Computed values

According to PBEsol+D3, Zn replacing Cu (Zn_Cu) in tetragonal cuprous tetrachloroaluminate (CuAlCl4) (I-4, #82) (20% Zn substitution) has a total magnetic moment per cell of 1 μB and a largest local magnetic moment (spin contribution) of 0.404 μB. At the PBEsol+SOC level, Se substituting for S (4-fold site) in BaCe2ZnS5 (I4/mcm) (1 in 20) (remark: doubtful: the moment doesn't fit the electron count, so bands are partly filled on this k-mesh) shows a total magnetic moment per cell of 7.569 μB, a largest local magnetic moment (spin contribution) of 0.887 μB and a largest absolute orbital contribution to an atom's magnetic moment of 0.761 μB. At the DFT (PBEsol) level, Se replacing Ta (Se_Ta) in fergusonite gadolinium orthotantalate (C2/c, #15) (1-in-4 replacement) shows a total magnetic moment per cell of 29 μB and a largest local magnetic moment (spin contribution) of 6.881 μB. According to OFR2, a neutral O-site vacancy (V_O) (10-fold site) in rhombohedral CaPuO4 (R-3m, #166) (cell size N_atoms = 24) has a total magnetic moment per cell of 10 μB and a largest local magnetic moment (spin contribution) of 3.077 μB. At the TPSS level, Te replacing Ru (Te_Ru) in FeSi-type ruthenium monosilicide (1-in-16 replacement) (remark: doubtful: the moment doesn't fit the electron count, so bands are partly filled on this k-mesh) shows a total magnetic moment per cell of 0.967 μB and a largest local magnetic moment (spin contribution) of 0.093 μB. At the vdW-DF2 level, N replacing O (N_O) in double perovskite Ba2MgUO6 (1-in-18 replacement) shows a total magnetic moment per cell of 1 μB and a largest local magnetic moment (spin contribution) of 0.304 μB. According to HSE12s, a neutral In-site vacancy (V_In) (6-fold site) in rhombohedral CuIn4MnSe8 (R3m, #160) (cell size N_atoms = 28) has a total magnetic moment per cell of 5 μB and a largest local magnetic moment (spin contribution) of 4.199 μB. At the BLYP+D3(BJ) level, Au replacing Ga (Au_Ga) in β-gallium mononitride (1-in-16 replacement) shows a total magnetic moment per cell of 2 μB and a largest local magnetic moment (spin contribution) of 0.450 μB. At the DFT (PBEsol) level, Ta replacing Sn (Ta_Sn) in stannite copper zinc tin sulphide (1-in-4 replacement) (remark: doubtful: the moment doesn't fit the electron count, so bands are partly filled on this k-mesh) shows a total magnetic moment per cell of 0.513 μB and a largest local magnetic moment (spin contribution) of 0.219 μB. At the mTASK level, Ga replacing Pd (Ga_Pd) in monoclinic PdSnSe3 (C2/m, #12) (1-in-6 replacement) shows a total magnetic moment per cell of 1 μB and a largest local magnetic moment (spin contribution) of 0.253 μB. According to HISS, neutral interstitial Se (Se_i) in cubic Cr2GaSe4 (Fd-3m, #227) (cell size N_atoms = 28) has a total magnetic moment per cell of 26.91 μB and a largest local magnetic moment (spin contribution) of 3.564 μB. At the rVV10 level, Sc replacing Zr (Sc_Zr) (next to 6 S) in trigonal Hf3Zr2S6Se4 (P3m1, #156) (1-in-6 replacement) (remark: doubtful) shows a total magnetic moment per cell of 0.129 μB and a largest local magnetic moment (spin contribution) of 0.013 μB. According to DFT-LDA, Br replacing O (Br_O) in ilmenite-type magnesium titanium trioxide (1-in-24 replacement) has a total magnetic moment per cell of 1 μB and a largest local magnetic moment (spin contribution) of 0.492 μB. According to WC, triclinic ReSi5N8 (P1, #1) (widely separated impurity pair) has a total magnetic moment per cell of 2 μB and a largest local magnetic moment (spin contribution) of 0.393 μB. At the DFT-LDA level, vanadium replacing W in monoclinic barium tungsten oxide (BaWO4) (C2/c, #15) (1-in-4 replacement) shows a total magnetic moment per cell of 1 μB and a largest local magnetic moment (spin contribution) of 0.244 μB. At the r²SCAN+rVV10 level, Lu replacing Ta (Lu_Ta) in wolframite-type gallium orthotantalate (P2/c, #13) (1-in-8 replacement) shows a total magnetic moment per cell of 2 μB and a largest local magnetic moment (spin contribution) of 0.628 μB. At the PBEsol+SOC level, Mn replacing Ge (Mn_Ge) in hexagonal GST147 (1-in-4 replacement) shows a total magnetic moment per cell of 4.997 μB, a largest local magnetic moment (spin contribution) of 4.112 μB and a largest absolute orbital contribution to an atom's magnetic moment of 0.037 μB. According to AM05, Bi replacing Ge (Bi_Ge) in orthorhombic copper metagermanate (Pmma, #51) (25% Bi substitution) (remark: not the ground state; doubtful: the moment doesn't fit the electron count, so bands are partly filled on this k-mesh) has a total magnetic moment per cell of 1.239 μB and a largest local magnetic moment (spin contribution) of 0.195 μB. According to DFT (PBEsol), Cr replacing Li (Cr_Li) in rhombohedral LiLa2FeO6 (R-3, #148) (1-in-4 replacement) (remark: not the ground state) has a total magnetic moment per cell of 12.92 μB and a largest local magnetic moment (spin contribution) of 2.091 μB. At the SOGGA level, N replacing O (N_O) (2-fold site) in orthorhombic SbTaO4 (Pnna, #52) (3.12% N substitution) shows a total magnetic moment per cell of 1.003 μB and a largest local magnetic moment (spin contribution) of 0.479 μB. According to DFT-LDA, S replacing Br (S_Br) (2-fold site) in orthorhombic InCdBr3 (Pnma, #62) (1-in-24 replacement) has a total magnetic moment per cell of 1 μB and a largest local magnetic moment (spin contribution) of 0.548 μB. At the r²SCAN+rVV10 level, Hf replacing Sc (Hf_Sc) (site 1 of 2) in orthorhombic Sc2TiO5 (Cmc2_1, #36) (1-in-12 replacement) shows a total magnetic moment per cell of 1 μB and a largest local magnetic moment (spin contribution) of 0.477 μB. According to HSE06 hybrid DFT, S replacing P (S_P) (site 1 of 4) in triclinic CrSi4P4 (P1, #1) (1-in-16 replacement) has a total magnetic moment per cell of 7.001 μB and a largest local magnetic moment (spin contribution) of 2.431 μB. According to TASK, neutral H at an interstitial site (H_i) in monoclinic RbEuAsS3 (P2_1/c, #14) (cell size N_atoms = 24) has a total magnetic moment per cell of 27 μB and a largest local magnetic moment (spin contribution) of 6.448 μB. According to r2SCAN meta-GGA, neutral interstitial F (F_i) in triclinic Ge3PO4F3 (P1, #1) (cell size N_atoms = 33) has a total magnetic moment per cell of 1 μB and a largest local magnetic moment (spin contribution) of 0.211 μB. At the HISS level, a neutral Mo-site vacancy (v_Mo) (site 1 of 2) in hexagonal Mo3VSe8 (P-6m2, #187) (cell size N_atoms = 36) (remark: doubtful) shows a total magnetic moment per cell of 7 μB. According to HISS, Ga replacing Pb (Ga_Pb) in orthorhombic CsKCdPb (Ama2, #40) (1-in-8 replacement) has a total magnetic moment per cell of 1 μB and a largest local magnetic moment (spin contribution) of 0.165 μB. According to DFT (PBEsol), In substituting for Sn in CaSnF6 (Fm-3m) (1 in 4) has a total magnetic moment per cell of 1 μB and a largest local magnetic moment (spin contribution) of 0.117 μB. According to rVV10, neutral Ar at an interstitial site (Ar_i) in trigonal Ca2MnBr6 (P-31m, #162) (cell size N_atoms = 27) has a total magnetic moment per cell of 15 μB and a largest local magnetic moment (spin contribution) of 4.463 μB. According to r²SCAN+rVV10, Y substituting for W (site 2 of 2) in monoclinic WO3 (P21/c) (1 in 8) has a total magnetic moment per cell of 3 μB and a largest local magnetic moment (spin contribution) of 0.700 μB. According to DFT-LDA, Sn replacing In (Sn_In) (site 3 of 5) in monoclinic ordered InP0.4Sb0.6 (Cm, #8) (1-in-15 replacement) (remark: doubtful) has a total magnetic moment per cell of 0.000 μB and a largest local magnetic moment (spin contribution) of 0.000 μB. According to DFT (PBEsol), Sb replacing Si (Sb_Si) in orthorhombic zinc metasilicate (ZnSiO3) (Ibam, #72) (1-in-12 replacement) has a total magnetic moment per cell of 1 μB and a largest local magnetic moment (spin contribution) of 0.184 μB.